Computed values

Pt4GaSi3 (Pm, No. 6) by r2SCAN meta-GGA -> real part of the relative permittivity at 633 nm 11, dielectric loss factor ε″ at 633 nm wavelength 16